Simulation summary

We ran r2SCAN meta-GGA on an added bromine atom in amorphous TaN (in one cell, at the most stable site, with nearby atoms Ta 2.67, Ta 2.70, N 2.74, Ta 2.88, Ta 2.88, N 2.94, Ta 3.02 Å away) (remark: a most stable site has a host atom moved to another place, and a lower one may have been missed; a learned potential made the glass) and found that its frequency of the lowest of three localized Br vibrations with the host held fixed is 152 cm-1, its second-highest of the three vibrational frequencies of Br in the frozen host is 170 cm-1 and its ν_max of the three Br modes (host fixed) is 190 cm-1.